DFT results

Task: estimate the r2SCAN+rVV10 result for Bi1 F1 Mg2 Se3 (#14).
Answer: ΔE_f -1.55 eV per atom

Task: estimate the r2SCAN+U result for Ba1 Cu1 F6 Fe1 (#19).
Answer: cell volume per atom 14.2 Å³/atom

Task: estimate the r²SCAN result for Mo1 N4 Zn4 (#14).
Answer: crystallographic density D_x 5.90 g/cm3, ΔE vs. competing phases 70 meV atom⁻¹, cohesive energy (E_coh) 3.66 eV per atom and electronic DOS g(E_F) 0.05 per eV per atom

Q: What does r2SCAN+rVV10 give for Sb2SiSe7 (P1)?
A: The cell volume per atom is 28.8 Å³/atom.

Task: estimate the r²SCAN result for As2 Cr1 Sn1 Sr1 (#12) (remark: the magnetic order is undecided).
Answer: maximum local moment m_max 2.90 μB, magnetization 0.09 T and absolute DOS spin polarization at E_F 16 %

Q: What does GGA-PBEsol give for C1 Ga3 Mn3 (#57)?
A: The cell volume per atom is 11.6 Å³/atom.

Task: estimate the r2SCAN+rVV10 result for Bi3 O4 (#139).
Answer: crystallographic density D_x 9.43 g/cm3, ΔE vs. competing phases 177 meV atom⁻¹, cohesive energy (E_coh) 3.82 eV per atom and electronic DOS g(E_F) 0.28 per eV per atom

Task: estimate the r²SCAN result for Ba2LuO5 (P1).
Answer: ΔE_f -2.66 eV per atom

Q: What does r2SCAN+U give for BaCo2RuO5 (Cm)?
A: The cell volume per atom is 12.9 Å³/atom.

Task: estimate the r²SCAN result for Cu1 Ga3 O6 (#14).
Answer: crystallographic density D_x 6.38 g/cm3, ΔE vs. competing phases 39 meV atom⁻¹ and cohesive energy (E_coh) 4.63 eV per atom

Q: What does HSE give for Pb2NiSi2O7Br (P4bm)?
A: The ΔE_f is -1.86 eV per atom.

Q: What does r²SCAN give for Al6 Be2 O11 (#4)?
A: The cell volume per atom is 8.5 Å³/atom.